1. tetragonal Zr3Fe2Rh in P4/mmm, no. 123, neutral vacant Zr site (Va_Zr) (next to 8 Fe and 6 Zr), 24-atom cell, from the pure elements: DFT-r2SCAN defect formation energy 3.71 eV